Simulation summary

| Compound | Symmetry | Case | Method | K_0 [GPa] |
|---|---|---|---|---|
| RbK2Cu3P2 | R-3m | - | DFT-HSE06 | 27 |
| Co₂PdPt | P3m1 | - | DFT-PBEsol | 237 |
| Sn6Ge5Pb | P3m1 | - | PET-MAD-S 1.6 (machine-learned potential) | 46 |
| F₈MgO₂V₂ | C2/m | - | PET-OMAD-S+D3(BJ) (machine-learned potential) | 23 |
| Ga₂Ni₃Sc | P6₃/mmc | - | PET-OMat-S (machine-learned potential) | 133 |
| BiTi | P2₁3 | in the ZrBi lattice | DFT-HSE06 | 50 |
| BaGe₃O₄ | P6̄2c | - | MACE-MPA-0 (machine-learned potential) | 28 |
| Pd₂Si₂TiW | P2₁/m | - | PET-OMat-S (machine-learned potential) | 189 |